Relaxed structures from a DFT study of the aqueous oxidation of the Si-H bond of SiH(NH2)2-H (a cluster model of hydrogen-rich nitride or polysilazane) by HO2⁻; 3 further explicit waters, multistep oxidation

They can include metastable forms and fragments. Learned potentials proposed many of the starting structures.

The reactants' complex (13 H, 2 N, 5 O and 1 Si atoms, charge -1, singlet), relaxed in B3LYP-D4 in a continuum of water:
21
pbc="F F F"
N 1.811 -1.151 -0.033
Si 1.532 -1.058 1.665
N -0.122 -0.588 1.916
H 2.32 -0.028 2.394
O -1.027 1.274 -0.985
O -1.051 1.65 0.431
O 1.508 1.486 -1.568
O -0.827 -1.393 -1.285
O -3.541 1.357 -1.707
H 1.86 -0.273 -0.565
H 2.536 -1.795 -0.351
H 1.89 -2.399 2.2
H -0.352 -0.26 2.856
H 0.067 -1.522 -0.899
H -0.835 -1.26 1.624
H 1.828 2.287 -1.13
H 0.516 1.445 -1.354
H -0.689 0.849 0.896
H -0.967 -0.412 -1.158
H -3.886 0.471 -1.524
H -2.57 1.319 -1.425

The products' complex (13 H, 2 N, 5 O and 1 Si atoms, charge -1, singlet), relaxed in B3LYP-D4 in a continuum of water:
21
pbc="F F F"
N -0.378 1.713 0.213
Si 1.271 1.23 -0.14
N 1.435 1.604 -1.824
H 0.723 -0.782 1.654
O -2.443 -1.218 1.629
O 1.467 -0.292 0.331
O 0.209 -1.08 2.478
O 0.213 -2.03 -1.167
O -1.975 -0.287 -1.006
H -0.694 1.551 1.17
H -2.371 -0.914 0.697
H 2.279 2.115 0.523
H 2.373 1.615 -2.223
H 0.791 1.167 -2.484
H -1.513 -1.195 1.956
H 0.57 -1.95 2.703
H -0.637 2.665 -0.052
H 0.744 -1.369 -0.606
H 0.672 -2.064 -2.019
H -1.455 0.481 -0.641
H -1.279 -0.959 -1.191

An intermediate (13 H, 2 N, 5 O and 1 Si atoms, charge -1, singlet), relaxed in B3LYP-D4 in a continuum of water:
21
pbc="F F F"
N 0.001 -1.813 -2.761
Si 0.646 -0.59 -1.22
N 1.489 0.561 0.178
H 1.1 0.357 -2.278
O -0.799 -1.158 2.012
O 0.282 -0.314 2.554
O -1.711 1.916 0.067
O -0.819 -0.52 -0.563
O -0.796 1.979 2.724
H -0.736 -1.362 -3.312
H 0.75 -2.068 -3.412
H 1.613 -1.674 -0.882
H 1.162 0.239 1.125
H 2.513 0.547 0.157
H -0.395 -2.687 -2.402
H -1.436 2 1.008
H -0.368 1.029 2.696
H -1.382 1.006 -0.195
H 1.203 1.541 0.087
H -1.502 1.928 3.384
H -0.815 -0.916 1.033

An intermediate (13 H, 2 N, 5 O and 1 Si atoms, charge -1, singlet), relaxed in B3LYP-D4 in a continuum of water:
21
pbc="F F F"
N -1.079 2.269 0.503
Si -0.29 0.383 1.383
N 1.192 0.804 0.542
H -1.403 -0.166 0.564
O 1.544 -0.479 -1.943
O 0.49 -1.498 -2.018
O -1.703 -0.147 -2.306
O 0.253 -1.075 2.106
O 0.719 -2.94 0.093
H -0.614 3.12 0.833
H -2.068 2.359 0.751
H -0.663 1.061 2.651
H 1.369 -0.032 -1.068
H 1.363 1.773 0.279
H -1.032 2.276 -0.52
H -0.84 -0.68 -2.19
H 0.454 -1.782 1.449
H -1.993 0.023 -1.397
H 2.036 0.424 0.971
H 0.654 -2.37 -0.764
H 1.609 -3.322 0.081

An intermediate (13 H, 2 N, 5 O and 1 Si atoms, charge -1, singlet), relaxed in B3LYP-D4 in a continuum of water:
21
pbc="F F F"
N 0.661 -1.621 -0.51
Si -0.46 -1.171 0.784
N -1.371 0.35 0.73
H -0.49 -1.924 2.095
O 1.052 -0.24 1.481
O 0.762 0.339 2.776
O 2.108 1.697 -0.124
O -1.439 1.717 -1.669
O 0.92 0.451 -2.408
H 0.39 -2.448 -1.041
H 1.655 -1.678 -0.286
H -1.621 -1.963 0.139
H -1.078 1.067 1.395
H -1.411 1.201 -0.803
H -2.381 0.226 0.815
H 1.727 1.034 0.505
H 1.79 1.376 -0.995
H 0.547 -0.444 3.319
H -2.239 1.406 -2.118
H 0.073 0.943 -2.304
H 0.806 -0.318 -1.781

An intermediate (13 H, 2 N, 5 O and 1 Si atoms, charge -1, singlet), relaxed in B3LYP-D4 in a continuum of water:
21
pbc="F F F"
N 1.368 -0.431 -0.718
Si 0.785 1.134 -0.092
N -0.786 1.104 0.762
H 1.539 2.432 -0.239
O -0.366 -2.15 0.43
O -1.617 -1.426 0.326
O -1.766 -0.571 -2.388
O -0.03 1.397 -1.691
O 0.885 -1.24 2.803
H -1.835 -1.015 -1.518
H 2.238 -0.767 -0.305
H 1.517 0.828 1.278
H -1.548 1.646 0.351
H -0.751 1.289 1.764
H 1.417 -0.54 -1.731
H -1.144 0.179 -2.191
H -0.425 2.277 -1.76
H 0.293 -1.562 -0.097
H -1.349 -0.464 0.576
H 1.188 -0.424 2.348
H 0.387 -1.696 2.09

An intermediate (13 H, 2 N, 5 O and 1 Si atoms, charge -1, singlet), relaxed in B3LYP-D4 in a continuum of water:
21
pbc="F F F"
N -1.539 -1.45 0.967
Si -0.571 0.329 0.914
N 0.396 2.107 0.899
H -1.889 1.04 0.57
O 0.761 -0.442 -1.423
O -0.445 0.225 -0.874
O -0.19 -2.84 -1.42
O 0.945 -0.492 1.162
O 2.256 1.661 -1.508
H -1.243 -2.041 0.177
H -1.337 -1.969 1.825
H -0.79 0.476 2.423
H -0.244 2.901 0.819
H 0.949 2.248 1.747
H -2.555 -1.346 0.909
H 0.215 -1.903 -1.487
H 1.273 -0.688 0.253
H -0.74 -2.938 -2.21
H 1.046 2.152 0.1
H 2.013 2.159 -2.302
H 1.69 0.81 -1.54

An intermediate (13 H, 2 N, 5 O and 1 Si atoms, charge -1, singlet), relaxed in B3LYP-D4 in a continuum of water:
21
pbc="F F F"
N -0.554 0.112 -1.126
Si -0.564 1.146 0.288
N -2.669 0.765 0.363
H -0.994 2.573 0.233
O 2.061 0.534 0.381
O 1.1 1.65 0.286
O -0.241 -2.519 -0.083
O 1.641 -1.603 1.781
O 2.54 -0.114 -2.056
H -1.389 0.049 -1.704
H -0.391 -1.627 -0.492
H -0.572 0.453 1.604
H -2.888 -0.234 0.435
H -3.07 1.214 1.191
H 0.272 0.186 -1.72
H 1.228 -1.378 2.628
H 1.729 -0.714 1.285
H 0.409 -2.319 0.628
H -3.185 1.127 -0.446
H 3.168 0.539 -2.395
H 2.368 0.16 -1.08

An intermediate (13 H, 2 N, 5 O and 1 Si atoms, charge -1, singlet), relaxed in B3LYP-D4 in a continuum of water:
21
pbc="F F F"
N 1.25 0.808 -2.591
Si 0.735 -0.324 -0.984
N 0.235 -1.499 0.532
H -0.458 -0.842 -1.804
O -0.68 0.028 2.723
O -0.39 1.408 2.296
O -0.289 1.012 -0.359
O 2.083 0.337 -0.062
O -3.088 -0.388 1.929
H 0.725 1.686 -2.633
H 2.243 1.054 -2.578
H 1.67 -1.406 -1.531
H -0.512 -2.151 0.277
H 1.031 -2.068 0.83
H 1.073 0.31 -3.467
H -0.352 1.317 1.305
H -3.679 -0.124 2.648
H 1.833 1.084 0.499
H -0.095 -0.96 1.373
H -1.197 0.924 -0.68
H -2.137 -0.204 2.278
